First-principles data

Task: estimate the PBE result for LuFe6Ge3Si3 in P-6m2.
Answer: density of states within about 0.4 eV of the Fermi level 0.813 states/eV per atom, spin polarisation near the Fermi level -45.58 % and largest spin moment on one atom 1.209 μB

Q: What does PBEsol give for Pb3CdSn2S6 in Cmmm (+1.5% biaxial strain in the (100) plane, other dimensions held) (remark: doubtful: the average over energy may be far from the value at the Fermi level itself, and can even change the other way)?
A: The density of states within about 0.4 eV of the Fermi level is 0.053 states/eV per atom.

Q: What does optB88-vdW give for Ti2Mo2Ge3Si5 in Amm2?
A: The density of states within about 0.4 eV of the Fermi level is 0.479 states/eV per atom.

Q: What does PBEsol give for HgBa<sub>2</sub>Ca<sub>2</sub>Cu<sub>3</sub>O<sub>8</sub> in P4/mmm (uniaxial ε_[100] = +2.4%, ε<sub>⊥</sub> = 0) (remark: doubtful)?
A: The density of states within about 0.4 eV of the Fermi level is 0.154 states/eV per atom.

Task: estimate the rev-vdW-DF2 result for MgSn3Zn2O6 in P4mm.
Answer: density of states within about 0.4 eV of the Fermi level 0.121 states/eV per atom

Q: What does PBE+D3(BJ) give for WNbS<sub>3</sub>Te in P-6m2 (uniaxial ε_[11-20] = -2.4%, ε<sub>⊥</sub> = 0)?
A: The density of states within about 0.4 eV of the Fermi level is 0.370 states/eV per atom, the energy relative to the unstrained cell is 6.736 meV/atom and the uniaxial stress, positive in tension is -4.639 GPa.

Task: estimate the revTPSS result for TaVN<sub>2</sub> in P-6.
Answer: density of states within about 0.4 eV of the Fermi level 0.221 states/eV per atom

Task: estimate the GFN1-xTB (tight binding) result for NbWMo<sub>2</sub>S<sub>8</sub> in Pmm2 (ε<sub>biax</sub> = -2% in the (010) plane) (remark: doubtful: it relaxed to a cell whose proportions differ from the given one's by over 8%).
Answer: density of states within about 0.4 eV of the Fermi level 0.279 states/eV per atom, energy relative to the unstrained cell 7.848 meV/atom and mean in-plane stress, positive in tension -3.979 GPa

Q: What does PBE+D3(BJ) give for Zr2Se3Te in P-3m1?
A: The density of states within about 0.4 eV of the Fermi level is 0.236 states/eV per atom.

Q: What does PBEsol give for InBeN in Cmce?
A: The density of states within about 0.4 eV of the Fermi level is 0.097 states/eV per atom, the shear modulus (Hill average) is 51.42 GPa and the Young's modulus (Hill average) is 127.5 GPa.

Q: What does PBEsol give for Al8C3Sn3 in C2/m (remark: doubtful: the k-mesh, or the interpolation on it, may be too coarse)?
A: The density of states within about 0.4 eV of the Fermi level is 0.259 states/eV per atom.

Q: What does vdW-DF give for Sr2Cu3O4Br2 in I4/mmm (+1% uniaxial strain along [001])?
A: The density of states within about 0.4 eV of the Fermi level is 0.305 states/eV per atom and the largest spin moment on one atom is 0.000 μB.